* Ta3In (P4/mmm): r²SCAN D(E_F) 0.49 per eV per atom
* NbWMo (C2/m): r²SCAN D(E_F) 0.46 per eV per atom